First-principles data

| Crystal | Symmetry | System | Theory | Remark | Result |
|---|---|---|---|---|---|
| BaMg2Ag3 | P6/mmm | - | r2SCAN+SOC | - | average DOS within approximately ±0.4 eV of the Fermi level 0.474 states/eV per atom |
| orthorhombic CuNiCrS4 | I222, No. 23 | - | HSE06 hybrid DFT | - | average DOS within approximately ±0.4 eV of the Fermi level 0.373 states/eV per atom |
| trigonal NbPt3S8 | P-3m1, No. 164 | - | rVV10 | - | average DOS within approximately ±0.4 eV of the Fermi level 0.352 states/eV per atom; G_H 22.96 GPa; modulus of elasticity (Hill average) 59.26 GPa; elastic constant C11 135.3 GPa; elastic constant C12 59.38 GPa; elastic constant C13 26.53 GPa |
| tetragonal Mg3Pt2Au | P4/mmm, No. 123 | - | DFT (PBEsol) | - | average DOS within approximately ±0.4 eV of the Fermi level 0.251 states/eV per atom |
| Sr5EuMg2Ag4 | I4/mmm | - | LDA+U | - | average DOS within approximately ±0.4 eV of the Fermi level 0.766 states/eV per atom; spin polarisation in the vicinity of the Fermi level 0.35 %; largest local spin magnetic moment μ_spin 6.775 μ_B |
| monoclinic Sc2ZrPdPt2 | C2/c, No. 15 | +1% equibiaxial strain in (001) | HSE06 hybrid DFT | - | average DOS within approximately ±0.4 eV of the Fermi level 0.376 states/eV per atom; elastic strain energy 2.752 meV atom⁻¹; average in-plane stress (tensile positive) 2.377 GPa |
| tetragonal HfVO4 | I41md, No. 109 | - | OFR2 | - | average DOS within approximately ±0.4 eV of the Fermi level 0.346 states/eV per atom; spin polarisation in the vicinity of the Fermi level 99.57 %; largest local spin magnetic moment μ_spin 1.017 μ_B |
| orthorhombic La3Y3Zn3AlGa2 | Imm2, No. 44 | - | DFT (PBEsol) | - | average DOS within approximately ±0.4 eV of the Fermi level 0.791 states/eV per atom; G_H 33.75 GPa; modulus of elasticity (Hill average) 85.48 GPa; highest zone-center phonon frequency of the computed cell 231.1 1/cm; mixing enthalpy with respect to F-43m LaYZnAl and F-43m LaYZnGa -1.032 meV atom⁻¹; Hill-averaged Poisson ratio 0.266 |
| Nb2CN | Imm2 | - | DFT (PBEsol) | - | average DOS within approximately ±0.4 eV of the Fermi level 0.492 states/eV per atom; highest zone-center phonon frequency of the computed cell 627.6 1/cm; mixing enthalpy with respect to P-6m2 NbN and P-6m2 NbC -37.87 meV atom⁻¹ |
| NbSn3S2Se6 | P3m1 | on the lattice of NbMo3S2Se6 | rVV10 | - | average DOS within approximately ±0.4 eV of the Fermi level 0.607 states/eV per atom |
| Ni3PdAg | C2/c | - | DFT (PBEsol) | doubtful: it relaxed to a cell whose proportions differ from the given one's by over 8% | average DOS within approximately ±0.4 eV of the Fermi level 1.422 states/eV per atom; spin polarisation in the vicinity of the Fermi level -58.02 %; G_H 66.47 GPa; modulus of elasticity (Hill average) 178.3 GPa; highest zone-center phonon frequency of the computed cell 276.5 1/cm; largest local spin magnetic moment μ_spin 0.693 μ_B |
| tetragonal IrCo2Ga3 | P4/mmm, No. 123 | - | DFT-LDA | - | average DOS within approximately ±0.4 eV of the Fermi level 0.527 states/eV per atom; spin polarisation in the vicinity of the Fermi level 3.03 %; largest local spin magnetic moment μ_spin 0.131 μ_B |
| W2Ti2S7Se | P3m1 | - | DFT-LDA | - | average DOS within approximately ±0.4 eV of the Fermi level 0.294 states/eV per atom |
| orthorhombic Mg2NbO3 | Immm, No. 71 | fixed Mg2VO3 cell | DFT (PBEsol) | - | average DOS within approximately ±0.4 eV of the Fermi level 0.318 states/eV per atom; highest zone-center phonon frequency of the computed cell 598.8 1/cm |
| trigonal HfZr3Se6Te2 | P3m1, No. 156 | - | HSEsol | - | average DOS within approximately ±0.4 eV of the Fermi level 0.137 states/eV per atom |
| orthorhombic W3S8O | Cmmm, No. 65 | under 2 GPa | r2SCAN-L | - | average DOS within approximately ±0.4 eV of the Fermi level 0.501 states/eV per atom |
| Zr6Ti4MgAg | I4/mmm | - | HISS | - | average DOS within approximately ±0.4 eV of the Fermi level 0.790 states/eV per atom |
| monoclinic CaGe2P2 | C2/m, No. 12 | - | optB88-vdW | - | average DOS within approximately ±0.4 eV of the Fermi level 0.096 states/eV per atom |
| tetragonal Nb3CuAg | I4mm, No. 107 | - | AM05 | - | average DOS within approximately ±0.4 eV of the Fermi level 0.627 states/eV per atom |
| monoclinic SrTaP2O8 | C2/m, No. 12 | +2% equibiaxial strain in (001) | HSE06 hybrid DFT | - | average DOS within approximately ±0.4 eV of the Fermi level 0.167 states/eV per atom; elastic strain energy 3.308 meV atom⁻¹; average in-plane stress (tensile positive) 1.894 GPa |
| monoclinic HfZr5Al3N3 | Cm, No. 8 | - | HSE06 hybrid DFT | - | average DOS within approximately ±0.4 eV of the Fermi level 0.312 states/eV per atom |
| orthorhombic La2FeMo3C4 | C222, No. 21 | - | DFT (PBEsol) | - | average DOS within approximately ±0.4 eV of the Fermi level 0.684 states/eV per atom; highest zone-center phonon frequency of the computed cell 552.3 1/cm |
| trigonal Zr4TiNbN6 | P3m1, No. 156 | - | r2SCAN-L | - | average DOS within approximately ±0.4 eV of the Fermi level 0.373 states/eV per atom |
| BaCaCu4In2 | Pmm2 | - | AM05 | - | average DOS within approximately ±0.4 eV of the Fermi level 0.525 states/eV per atom |
| trigonal Nb6CN5 | P-31m, No. 162 | - | vdW-DF-cx | - | average DOS within approximately ±0.4 eV of the Fermi level 0.298 states/eV per atom |
| tetragonal gallium bismide | P4/nmm, No. 129 | fixed InBi cell | r2SCAN-L | - | average DOS within approximately ±0.4 eV of the Fermi level 0.505 states/eV per atom |
| Nb2MoRu9 | P-3m1 | - | HSE06 hybrid DFT | - | average DOS within approximately ±0.4 eV of the Fermi level 0.826 states/eV per atom; highest zone-center phonon frequency of the computed cell 224.1 1/cm; mixing enthalpy with respect to Pm-3m NbRu3 and Pm-3m MoRu3 -2.757 meV atom⁻¹ |
| IrRhPt4Al6 | I4/mmm | - | DFT (PBEsol) | - | average DOS within approximately ±0.4 eV of the Fermi level 0.312 states/eV per atom; G_H 61.35 GPa; modulus of elasticity (Hill average) 166.1 GPa; elastic constant C11 290.3 GPa; elastic constant C12 129.7 GPa; elastic constant C13 171.8 GPa |
| monoclinic Sc3Hf2ZrIr6 | C2/m, No. 12 | - | r2SCAN meta-GGA | - | average DOS within approximately ±0.4 eV of the Fermi level 0.495 states/eV per atom; highest zone-center phonon frequency of the computed cell 272.6 1/cm; mixing enthalpy with respect to Cmmm ScHfIr2 and Cmmm ScZrIr2 0.272 meV atom⁻¹ |
| trigonal HfNbTiN3 | P312, No. 149 | - | HSE06 hybrid DFT | - | average DOS within approximately ±0.4 eV of the Fermi level 0.392 states/eV per atom |
| orthorhombic MnFe2Al3 | Cmmm, No. 65 | fixed MnFe2Ga3 cell | DFT-LDA | - | average DOS within approximately ±0.4 eV of the Fermi level 0.776 states/eV per atom; largest local spin magnetic moment μ_spin 2.336 μ_B |
| tetragonal Ba2CrNbS5O | I4mm, No. 107 | - | DFT (PBEsol) | not the ground state | average DOS within approximately ±0.4 eV of the Fermi level 0.308 states/eV per atom; spin polarisation in the vicinity of the Fermi level 34.03 %; highest zone-center phonon frequency of the computed cell 608.0 1/cm; largest local spin magnetic moment μ_spin 2.358 μ_B |